crystal; space group; system; theory; remark; result
α-cristobalite SiO2(101) surface with 4.9 single silanol groups per nm²; -; "N atom (in C6H18N3Si; bonded to 2 C and Si; accepting an H bond from O) of the adsorbed product of the step O-H* + SiH(NMe2)3 → O-Si(NMe2)3* + H2, coverage 0.61 per nm²"; HSE06 ΔSCF on r²SCAN+rVV10 geometries; "not checked against measurements; the product may have lower forms"; N 1s core-electron binding energy shift (ΔCEBE) from N attached to 2 C and one Si in gaseous (Me2N)3SiH 0.59 eV
bare Si(111), with adatoms and rest atoms (2×2); -; "surface Si atom (bonded to 4 Si; level with the surface's top heavy atom; one of 3 alike)"; HSE06 ΔSCF on r²SCAN+rVV10 geometries; the real surface's full reconstruction is left out; "Si 2p3/2 core-electron binding energy (CEBE) relative to vacuum after calibration to a single measured line 104.71 eV; ΔBE(Si 2p3/2) vs. the substrate peak 0.60 eV"
non-crystalline In–Ga–Zn oxide with [In]:[Ga]:[Zn] = 1:3:6; -; "Ga atom (neighbours O at 1.86, 1.88, 1.92, 1.95 and 2.07 Å; nearest metal Zn at 2.79 Å; 4.07 Å from the defect) at an O vacancy (charge +1; the missing O was bonded to 2 Ga and 1 Zn; nearest metals Ga at 1.6 Å, Ga at 1.8 Å, Zn at 2.5 Å, Ga at 3.4 Å and Zn at 3.5 Å)"; HSE06 on r²SCAN geometries; "a learned potential made the glass; this form is never the stable one in HSE06"; "spin-up minus spin-down s-electron count in the atomic PAW sphere -0.001 electrons; α minus β p-electron population in the atom's PAW sphere -0.001 electrons; d spin density integrated over the atom's PAW sphere 0.000 electrons"
cyclopentadienyl adsorbates on the Al/Co-terminated CoAl(110) surface; -; 1.6 nm² cell; rev-vdW-DF2; "not checked against measurements; a forced packing, past saturation"; average formation energy per adsorbed species at 5.0 per square nanometre, relative to CH4 and H2 in the gas phase 5.58 eV
perovskite-type CaTiO3; -; (001) film clamped to the lattice of SrRuO3, space group Pmn21, pseudocubic axes a ≤ b; PBEsol on r²SCAN+rVV10 geometries; not checked against measurements; "average Born effective charge of O along the a axis -2.80 e; mean oxygen dynamical effective charge along the b axis -2.80 e; mean oxygen Born dynamical charge along c -3.06 e"
the gas-phase ion-pair formation e⁻ + RhCp(CO)(PMe3) → RhCp(PMe3)⁻ + CO⁺ + e⁻; -; -; r²SCAN-D4//ωB97X-D3(BJ); not checked against measurements; thermochemical onset at 0 K 15.88 eV
P-4m2 Si3Ge with 2.5×10²⁰ Bi atoms/cm³ occupying 2.08% of the Ge positions; -; ordered alloy, periodic array of neutral dopants, at the undoped r2SCAN lattice, no spin-orbit coupling; TASK on r²SCAN geometries; not checked against measurements; "energy of the conduction valley at 0.33 of the way from Γ to Z relative to the band edge (undoped host) 0.254 eV; change on doping in the energy of the conduction valley at 0.33 of the way from Γ to Z relative to the band edge 0.064 eV"
surface reaction CCC(C)O_ads → CCO_ads + C2_ads over Ru(10-11); -; -; rev-vdW-DF2; not checked against measurements; Δ_rE for separately adsorbed species -0.50 eV
P21/c monoclinic HfO2 with 6.25% La and 6.25% Gd cation-site substitution and 3.12% compensating O-site vacancies; -; stress-free, one quasi-random Hf28La2Gd2O62 cell; HSE06 on r²SCAN+rVV10 geometries; not checked against measurements; energy referenced to the polar Pca21 structure -29.5 meV per formula unit
gaseous WFCl⁻; -; quartet, anion of: chlorofluorotungsten; ωB97X-D3(BJ); a ground state's spin is unsure; "W–F separation 1.933 angstrom; W–Cl separation 2.350 angstrom; angle Cl-W-F 180 deg"
CsCl-type IrAl; -; -; r2SCAN meta-GGA; not checked against measurements; "Fermi surface area (both spin channels included) 12.7 Å⁻²; average Fermi velocity 9.31 ×10⁵ m/s; Fermi-level DOS per atom 0.181 states/(eV atom)"
the gas-phase ion-pair formation e⁻ + WHF3 → WF3⁺ + H⁻ + e⁻; -; -; r²SCAN-D4//ωB97X-D3(BJ); "not checked against measurements; a ground state's spin is unsure"; thermochemical onset at 0 K 10.45 eV
bare (-111)-oriented monoclinic ZrO2 surface; -; ordered monolayer of the carboxylic acid C13H26O2 (R-COOH → RCOO* + H*, R = dodecyl, H* on a surface anion); optB88-vdW on rev-vdW-DF2 geometries; this kind of calculation missed its lab check; more stable of the coverages 2.25 and 4.51 by energy per molecule 2.25 molecules/nm²
NH3-assisted hydrolysis of the Ga–P bond in the GaP cluster model Ga(OH)2(H2O)-PH2 in aqueous solution; -; 3 further explicit waters, etchant at 1 mol/L, hydrolysis; LC-ωPBE-D3(BJ)/SMD//B3LYP-D4; "this method missed its lab check; the metal has fewer neighbors than in many solids, so may react far more easily than its film; the metal may hold too few waters; ωB97M-V's barriers on metals are below measured ones"; "free energy of activation ΔG_act (25 °C, max. rise from reactants or any prior minimum) 66.5 kJ/mol; log10(k_Eyring/s⁻¹) per bond at 25 °C with 1 mol/L etchant 1.1"
wurtzite-type AlN with scandium substituted on 4.17% of the cation sites; -; stress-free, one quasi-random Al46Sc2N48 cell, lowest unconstrained path found for polarization reversal in 48 formula units; DFT-LDA; not checked against measurements; activation barrier for ferroelectric switching 88.9 meV per formula unit
Ir; No. 225; freestanding 0.67 nm (111) film, 3 atomic layers, with 7.8 O atoms/nm² adsorbed in an ordered layer on the top face, 300 K, current along [1-21]; PBEsol on rescaled r²SCAN geometries; "not checked against measurements; functionals differ widely on its moments"; "ballistic electrical conductance per unit transverse length 13.5 G₀/nm; area-specific ballistic conductance G_bal/A 1.58 ×10¹⁵ S/m²; (G_bal/A)/(G_bal/A)_bulk 0.779; conductivity normalised by its bulk value at the same constant τ 0.488; G_bal/G_bal,clean along the same crystal direction 0.759"
amorphous In-Zn oxide (In:Zn = 1:2); -; "Zn atom (bonded to 5 O; to 4 O without the defect; 3.97 Å from the defect) at interstitial H (charge -1; as a hydroxyl; nearest metals Zn at 2.4 Å, In at 2.4 Å, In at 2.8 Å, Zn at 3.0 Å and In at 3.0 Å)"; HSE06 on r²SCAN geometries; "such values missed their lab check; a learned potential made the glass; it may ionize in a larger cell; metals trap two of the electrons, and in HSE06 such forms are almost never as stable as charge +1; the sign means little, as η is near 1"; electric quadrupole interaction constant C_Q(⁶⁷Zn) 21.0 MHz
bare (001)-oriented monoclinic HfO2 surface; -; ordered monolayer of the carboxylic acid C11H5F17O2 (R-COOH → RCOO* + H*, R = 1H,1H,2H,2H-perfluorodecyl, H* on a surface anion), 3.79 molecules per nm², 1 per cell; rev-vdW-DF2; includes a rearrangement of the surface; "number of gauche defects in the chains 0 per cell; avg. no. of bonds to substrate 3 per molecule; average distance from the adsorbate's O to the surface Hf atoms it is bonded to 2.34 angstrom"
Ag; Fm-3m; free-standing 1.03 nm diameter [110] nanowire, 14 atoms per repeat; r2SCAN meta-GGA; -; "mean change in bond length after relaxation, relative to the as-cut structure -1.2 %; maximum internuclear distance across the wire 8.5 angstrom"
F_i defect in amorphous In-Zn oxide, cation ratio In:Zn = 1:5; -; at a site where it rests at charge -1 as a fluoride ion, with F bonded to Zn at 2.10 Å, In at 2.21 Å, In at 2.28 Å, Fermi level at the conduction band minimum, against ½F2; DD-PBE0; "a learned potential made the glass; not checked against measurements; one site in one model"; ΔE_f (charge -1) -3.59 eV
polar o-phase (Pca21) Hf0.5Zr0.5O2 (100) film with 8 layers of metal ions and vacuum on both sides; -; polar axis c, Hf and Zr in alternate planes, with 2 H2O taken up on each face per 26 Å² cell; one-shot HSE06 on r²SCAN+rVV10 orbitals and geometries; the same calculation in r2SCAN+rVV10 missed its lab check; "γ_surf (mean of both faces, relative to the crystal and free H2O at 0 K) 0.01 J/m^2; reaction energy per H2O taken up by the bare film (negative if exothermic) -1.154 eV"
gas-phase dissociative electron attachment e⁻ + CF3CH=CF2 → CF2=CH + CF3⁻; -; parent molecule: 1,1,3,3,3-pentafluoropropene; r²SCAN-D4//ωB97X-D3(BJ); not checked against measurements; thermochemical onset at 0 K 2.93 eV
zincblende Ga0.75Sc0.25N with 16.7% In cation substitution; -; stress-free, one quasi-random Ga28Sc12In8N48 cell; r²SCAN+rVV10; -; "effective CN of Ga 4.0; mean bond distance of Ga to its bonded neighbours 1.966 angstrom; effective CN of Sc 4.0; mean bond distance of Sc to its bonded neighbours 2.074 angstrom; effective CN of In 4.0; mean bond distance of In to its bonded neighbours 2.137 angstrom"
bare W(110) vs. amorphous Si3N4 (4.3 nm⁻² NH2, 4.3 nm⁻² NH); -; "initial uptake of WCl5 after the inhibitor acetylacetone (enol) (100 Pa; a full layer wherever it stays), precursor at 10 Pa"; transition-state theory on optB88-vdW//r²SCAN+rVV10 (no better than guessing on published processes); "r2SCAN+rVV10 missed its lab check on sticking probabilities; first steps on ideal surfaces, not a film's selectivity; one patch of a glass that a learned potential made; the limits are for a further step that takes 1 s or no time; the slab has a lower form; this approach missed its lab check on selectivity; uptake on W(110) is rough"; "lower bound on the base-10 logarithm of the uptake rate on W(110) relative to Si3N4 at 250 °C -11.8; lower bound on the base-10 logarithm of the uptake rate on W(110) relative to Si3N4 at 400 °C 10.6; lower bound on the base-10 logarithm of the uptake rate on W(110) relative to Si3N4 at 550 °C 6.5; upper limit of log10 of the uptake rate on W(110) over that on Si3N4 at 250 °C 23.0; upper limit of log10 of the uptake rate on W(110) over that on Si3N4 at 400 °C 18.2; upper limit of log10 of the uptake rate on W(110) over that on Si3N4 at 550 °C 15.2"
beta-Si3N4; -; complex of N-site O and Si-site P (ON–PSi), charge -2, on the N site with 3 Si at 1.73 Å; r2SCAN meta-GGA; "such values missed their lab check; the frozen core may make Si's shifts 10 to 20% too large"; initial-state Si 2p core-level binding energy shift relative to the pristine crystal for an atom 3.3 Å from the defect center -1.82 eV
O-terminated TiN(111) (1 ML of O on the sites of the next N layer, with H on one third of the O atoms); -; reacted N2O (split into N2 (with no bond to the surface) and O (on Ti)), coverage 1.08 per nm²; r²SCAN on r²SCAN+rVV10 geometries; "an idealized termination; other products may be lower"; work function after adsorption 4.41 eV
a-Al2O3 on a-InGaZn4O7; -; "Zn atom (bonded to 1 H at 1.80 Å and 3 O at 1.90 to 2.15 Å; bonded to the added H; 0.1 Å into the amorphous InGaZn4O7 from the interface) at an O vacancy with added 2 H (charge +2; 0.1 Å into the amorphous Al2O3 from the interface) in a stack"; HSE06 ΔSCF; "atoms' shifts narrowly missed their lab check; one small model of the interface; includes a wider rearrangement of the stack; atoms move off their sites"; Zn 2p chemical shift from the average binding energy in the bulk-like region of the amorphous InGaZn4O7 in the absence of the defect 1.09 eV
hexagonal MoSi2(10-11) surface (Si-terminated) containing one Hf-on-Mo point defect at a depth of 2.4 Å; -; -; rev-vdW-DF2; -; "z(Hf) − z(top atoms of clean surface) -2.10 angstrom; distance of Hf from the ideal lattice position 0.28 angstrom; Hf–Si nearest-neighbour distance 2.64 angstrom; Hf–Mo nearest-neighbour distance 2.99 angstrom; atoms-in-molecules (AIM) charge of hafnium 1.25 e; maximum relaxation distance of any host atom 0.92 angstrom"
CaIrSi3; No. 107; r2SCAN structure; r²SCAN with spin–orbit coupling + Boltzmann transport with a constant mean free path; the same calculation in r2SCAN missed its lab check; "low-field Hall coefficient R_0 for H ∥ a at T = 295 K 3.03 ×10⁻¹⁰ m³/C; weak-field ordinary Hall constant at 295 K for a c-axis field (positive if hole-like) -1.26 ×10⁻¹⁰ m³/C; direction-averaged ordinary low-field Hall coefficient R_H at 295 K (negative for electrons) 1.60 ×10⁻¹⁰ m³/C"
amorphous InGaZnO4 of low density (4.75 g/cm³); -; "7 non-hydroxyl O atoms (those within 4 Å of the defect) at interstitial H (charge +1; as a hydroxyl; nearest metals In at 2.6 Å, In at 2.7 Å, Zn at 3.0 Å, Zn at 3.6 Å and Zn at 3.8 Å)"; r2SCAN meta-GGA; "not checked against measurements; a learned potential made the glass; without the cell's charged background, about 0.2 eV higher per unit of positive charge"; mean O 1s binding energy shift in the initial-state approximation, relative to the same atoms without the defect 0.26 eV
5-atom silver nucleus on the surface of monolayer WS2; -; unreacted with the surface; GGA-PBEsol; "the same calculation in r2SCAN+rVV10 missed its lab check; the flat form isn't level"; energy of the heaped or upright form less the flat-lying form 0.03 eV
H/Si0.5Ge0.5(100)-(2×1) with two H per dimer, one on each atom; -; "surface Si atom (bonded to 3 Ge, and to Hf of the adsorbate; 0.2 Å above the adsorbate-free surface's top heavy atom) beside the adsorbed product of the step Si-H* + Hf(NEtMe)4 → Si-Hf(NEtMe)3* + HNEtMe, coverage 0.82 per nm²"; PBEsol ΔSCF on r²SCAN+rVV10 geometries; "its lab check passed, but had no case like this; one random arrangement of the alloy; the product may have lower forms"; "Si 2p3/2 binding energy (referenced to the vacuum level of the adsorbate-free surface, calibrated to one measured line) 103.74 eV; ΔBE(Si 2p3/2) vs. the substrate peak -0.34 eV"